DFT results

Crystal & Case & Method & Remark & Result \\
\hline
bare (110) face of tungsten & reaction [C2H5O]* + Mo(PhEt)2 → [C2H5O]Mo(PhEt)* + PhEt (Mo(PhEt)2 = bis(ethylbenzene)molybdenum) at a full inhibitor layer of ethanol (bound by EtOH → C2H5O* + ½ H2; 6.7 per nm²), 1.48 nm² supercell & r2SCAN+rVV10 & not checked against measurements; from a constrained structure, not a true saddle; its electronic state is in doubt & E_TS relative to the separated reactants 5.09 eV; activation energy E_a referenced to the adsorbed state 5.82 eV \\
amorphous Al₂O₃ with 7.2×10¹⁴ OH/cm² & reaction [C6H6N]* + Mo(CO)6 → [C6H6N]Mo(CO)5* + CO at a full inhibitor layer of aniline (bound by aniline + OH* → C6H6N* + H2O; 4.5 per nm²), 1.11 nm² supercell & HSE06-D3(BJ)//r2SCAN+rVV10 & not checked against measurements; from a constrained structure, not a true saddle; one patch of a glass that a learned potential made; the slab has a lower form & E_TS relative to the separated reactants 5.99 eV; activation energy E_a referenced to the adsorbed state 6.38 eV \\
bare Ru(0001) & reaction [C5HF6O2]* + RuO4 → [C5HF6O2]O2RuO2* at a full inhibitor layer of hexafluoroacetylacetone (enol) (bound by Hhfac → C5HO2F6* + ½ H2; 2.5 per nm²), 1.57 nm² cell & optB88-vdW//r2SCAN+rVV10 & not checked against measurements & E_TS relative to the separated reactants 0.58 eV; activation energy E_a referenced to the adsorbed state 0.96 eV; reaction energy to the adsorbed products, relative to the separated reactants -0.30 eV \\
amorphous SiO2 with 4.1 OH per nm² & reaction O-[C5H13O2Si]* + MoOCl4 → O-MoCl4(O[C5H13O2Si])* at a full inhibitor layer of trimethoxy(propyl)silane (bound by Si(nPr)(OMe)3 + H* → SiC5H13O2* + CH4O; 2.8 per nm²), less one molecule per cell,, 1.45 nm² cell & HSE06-D3(BJ)//r2SCAN+rVV10 & not checked against measurements; an unconfirmed saddle; one patch of a glass that a learned potential made; the slab has a lower form & E_TS relative to the separated reactants 1.70 eV; activation energy E_a referenced to the adsorbed state 2.80 eV \\